We ran PBEsol on HSE06 geometries on a defect pair of Mn on the Ga site and Li in an interstitial position in alpha-gallium(III) nitride (charge +1, spin 2, about C1 symmetry, nucleus: Ga with 4 N at 1.94 to 1.96 Å, 3.14 Å from the atom with the most spin) (remark: the isotropic part lacks core polarization) and found that its A_iso(⁶⁹Ga) is 17.1 MHz and its axial hyperfine coupling constant b of ⁶⁹Ga (with A∥ = a + 2b) is 1.18 MHz.
We ran PBEsol on HSE06 geometries on a defect pair of Be on the Ga site and Li on the Ga site in beta-gallium(III) oxide (charge 0, spin 1/2, on the Ga site with 4 O at a mean 1.84 Å and the Ga site with 4 O at a mean 1.84 Å, about C1 symmetry, nucleus: Ga with 4 O at 1.82 to 1.87 Å, 1.87 Å from the atom with the most spin) (remark: the isotropic part lacks core polarization) and found that its A_iso(⁶⁹Ga) is -63.0 MHz and its axial hyperfine coupling constant b of ⁶⁹Ga (with A∥ = a + 2b) is 1.26 MHz.
We ran r²SCAN on HSE06 geometries on a defect pair of N on the O site and N on the O site in IGZO (space group P2/m) (Ga and Zn ordered in rows, charge +2, spin 1, on the O site with 2 Ga and 2 Zn at a mean 1.99 Å and the O site with 3 In and 1 Zn at a mean 2.12 Å, about C1 symmetry, nucleus: Ga with 4 O at 1.87 to 2.13 Å and 1 N at 2.00 Å, 2.81 Å from the atom with the most spin) (remark: the ground state is unsure; the isotropic part lacks core polarization; in a test radical the isotropic part was over 25% off the all-electron value) and found that its A_iso(⁶⁹Ga) is 225 MHz and its axial hyperfine coupling constant b of ⁶⁹Ga (with A∥ = a + 2b) is 11.7 MHz.
When a Ga antisite on the P site in zinc-blende gallium(III) phosphide (space group F-43m) (charge -1, spin 1/2, about Cs symmetry, nucleus: Ga with 1 Ga at 2.35 Å and 3 P at 2.37 to 2.38 Å, 2.35 Å from the atom with the most spin) is calculated with r²SCAN on HSE06 geometries (remark: the isotropic part lacks core polarization; in a test radical the isotropic part was over 25% off the all-electron value), the A_iso(⁶⁹Ga) is -42.9 MHz and the axial hyperfine coupling constant b of ⁶⁹Ga (with A∥ = a + 2b) is -0.90 MHz.
We ran r²SCAN on HSE06 geometries on W on the Ga site in zinc-blende gallium(III) arsenide (charge +1, spin 1, about Td symmetry, nucleus: Ga with 4 As at 2.45 to 2.49 Å, 4.04 Å from the atom with the most spin, mean of 12 alike) (remark: the isotropic part lacks core polarization; in a test radical the isotropic part was over 25% off the all-electron value) and found that its A_iso(⁶⁹Ga) is 56.2 MHz and its axial hyperfine coupling constant b of ⁶⁹Ga (with A∥ = a + 2b) is 3.48 MHz.